Calculated properties

[vdW-DF2] LaInAl in P31m: density of states within about 0.4 eV of the Fermi level = 0.636 states/eV per atom
[r2SCAN+SOC] LaNiIn in P31m, substitutional Mg on the In site, 1 in 9: density of states within about 0.4 eV of the Fermi level = 0.696 states/eV per atom